Calculated properties

crystal	space group	case	method	remark	result
trigonal Sn6CuTi10	P-31m, #162	-	r2SCAN meta-GGA	-	crystal density 6.60 g cm⁻³; energy above the lowest-energy combination of other phases 17 meV/atom; E_coh 4.51 eV per atom; density of states at the Fermi energy 0.69 per eV per atom
orthorhombic TiBiO3Cl	Pnma, #62	-	HSE06 hybrid DFT	-	E_form -2.16 eV per atom
tetragonal Ga4GeSb2Te	I-4, #82	-	r2SCAN+rVV10	-	E_form -0.21 eV per atom
orthorhombic PbS	Cmcm, #63	sulfur interstitial	r2SCAN+rVV10, against HSE06's band edges	-	donor level below the CBM 1.33 eV; deepest defect level measured from the nearest band edge 0.29 eV
orthorhombic Ni2Sc7Te2	Imm2, #44	-	r2SCAN meta-GGA	the magnetic order is undecided	highest magnetic moment on any atom 0.09 μB; μ_0M_s 0.03 T; abs(P(E_F)) 9 %; FM stabilisation energy against the most favourable competing order 1 meV per magnetic atom
rhombohedral InSb3Te6	R-3m, #166	-	rev-vdW-DF2	-	crystal density 6.40 g cm⁻³; energy above the lowest-energy combination of other phases -1 meV/atom; density of states at the Fermi energy 0.04 per eV per atom
monoclinic HgRbI3	P21/c, #14	-	r2SCAN+rVV10	-	net magnetic moment μ 0.00 Bohr magnetons per atom
triclinic NbCa35N12Te18	P1, #1	-	r2SCAN+rVV10	the magnetic order is undecided	highest magnetic moment on any atom 1.24 μB; μ_0M_s 0.02 T; FM stabilisation energy against the most favourable competing order -1 meV per magnetic atom